Ti2MoWAg6Al6 (space group Fmmm) (uniaxial strain ε = -2.4% along [010]) was studied in PET-OMAD-S (machine-learned potential), where its E_strain equals 3.104 meV/atom and its σ (uniaxial, tension positive) equals -2.583 GPa.
Sn4SiCGe4 (space group P1) (under biaxial strain of -1% in the (001) plane) was studied in DFT-r2SCAN, where its E_strain equals 2.306 meV/atom and its average in-plane stress (tensile positive) equals -1.473 GPa.
Within PET-OMat-S (machine-learned potential), Cd3Zn2Se3Te2 (space group Cm) (-2.25% uniaxial strain along [100], other dimensions held) is found to have an E_strain of 3.709 meV/atom and a σ (uniaxial, tension positive) of -1.778 GPa.
Within DFT-r2SCAN, IrPtRh4Ni2Al8 (space group Imm2) (-4.5% uniaxial strain along [001]) (remark: doubtful) is found to have an E_strain of 4.841 meV/atom.
Within PET-OMat-S (machine-learned potential), CuCo2CrO4 (space group C2/m) (under biaxial strain of +2.4% in the (001) plane) is found to have an E_strain of 11.12 meV/atom and an average in-plane stress (tensile positive) of 7.104 GPa.
Within SevenNet-l3i5 (machine-learned potential), Fe7Pd9 (space group I4/mmm) (under biaxial strain of +0.5% in the (110) plane) (remark: not the ground state; doubtful: it relaxed to a cell whose proportions differ from the given one's by over 8%) is found to have an E_strain of 0.688 meV/atom and an average in-plane stress (tensile positive) of 1.566 GPa.
FeTi2Si2 (space group P4/mbm) (under biaxial strain of +1.5% in the (100) plane) was studied in PET-OMat-S (machine-learned potential), where its E_strain equals 4.597 meV/atom and its average in-plane stress (tensile positive) equals 3.389 GPa.
Within CHGNet 0.3.0 (machine-learned potential), CaSnO3 (space group R-3) ((0001) in-plane biaxial strain of -4.5%, no out-of-plane cell relaxation) is found to have an E_strain of 52.31 meV/atom and an average in-plane stress (tensile positive) of -15.55 GPa.
Within MEAM (force field), MnCo7 (space group Fm-3m) (under biaxial strain of -1% in the (001) plane) is found to have an E_strain of 1.789 meV/atom and an average in-plane stress (tensile positive) of -2.618 GPa.
InScZnO4 (space group R3m) (under biaxial strain of -1% in the (0001) plane) was studied in PET-OMAD-S (machine-learned potential), where its E_strain equals 2.693 meV/atom and its average in-plane stress (tensile positive) equals -3.487 GPa.
Within MACE-MPA-0+D3(BJ) (machine-learned potential), tetragonal AgGaS2 (under biaxial strain of +1.6% in the (100) plane) is found to have an E_strain of 1.590 meV/atom and an average in-plane stress (tensile positive) of 0.761 GPa.
Within DFT-PBEsol, Ag5Cu3 (space group Amm2) (uniaxial strain ε = +1.6% along [010]) (remark: doubtful) is found to have an E_strain of 1.047 meV/atom.
Within DFT-r2SCAN, Ti3MoAl2 (space group P-3m1) (+1.5% uniaxial strain along [0001]) is found to have an E_strain of 2.526 meV/atom and a σ (uniaxial, tension positive) of 3.666 GPa.
Within MACE-MPA-0 (machine-learned potential), RuO2 (space group P4_2/mnm) (under biaxial strain of -1% in the (001) plane) is found to have an E_strain of 1.576 meV/atom and an average in-plane stress (tensile positive) of -2.313 GPa.
Sn2Ge2Si3 (space group R3m) (under biaxial strain of -0.8% in the (0001) plane) was studied in GFN1-xTB (tight binding), where its E_strain equals 1.151 meV/atom and its average in-plane stress (tensile positive) equals -0.921 GPa.
Nb15V (space group Cmmm) (sheared by +6.75% between the [001] and [100] axes) was studied in PET-OMat-S (machine-learned potential), where its E_strain equals 2.304 meV/atom and its shear stress equals 1.145 GPa.
Within PET-OMat-S (machine-learned potential), Nb3In (space group Pm-3n) (+1.5% uniaxial strain along [110], other dimensions held) is found to have an E_strain of 1.704 meV/atom and a σ (uniaxial, tension positive) of 1.751 GPa.
Within Buckingham (force field), brookite TiO2 (space group Pbca) (+1.5% biaxial strain in the (001) plane) is found to have an E_strain of 4.234 meV/atom and an average in-plane stress (tensile positive) of 4.240 GPa.
MgCuZn2Se4 (space group I-42m) (uniaxial strain ε = +2% along [100]) was studied in DFT-PBEsol, where its E_strain equals 0.677 meV/atom and its σ (uniaxial, tension positive) equals 0.454 GPa.
In2Si2O7 (space group C2/m) (under biaxial strain of -1.5% in the (010) plane) was studied in DFT-r2SCAN, where its E_strain equals 4.889 meV/atom and its average in-plane stress (tensile positive) equals -4.021 GPa.
Ba3Ti2O7 (space group Imm2) (under biaxial strain of -3% in the (010) plane) was studied in DFT-r2SCAN, where its E_strain equals 21.27 meV/atom and its average in-plane stress (tensile positive) equals -8.622 GPa.
BeCd5Te6 (space group P3m1) (under biaxial strain of -2.4% in the (11-20) plane) was studied in PET-MAD-S 1.6 (machine-learned potential), where its E_strain equals 6.723 meV/atom and its average in-plane stress (tensile positive) equals -1.374 GPa.
Pt2Cu3Al5 (space group P4/mmm) (+2.4% uniaxial strain along [110]) was studied in EAM (force field) (remark: doubtful: it relaxed to a cell whose proportions differ from the given one's by over 8%), where its E_strain equals 2.776 meV/atom and its σ (uniaxial, tension positive) equals 2.628 GPa.
Within MACE-MPA-0 (machine-learned potential), VO2(R) (uniaxial strain ε = -3% along [110]) is found to have an E_strain of 9.037 meV/atom and a σ (uniaxial, tension positive) of -9.507 GPa.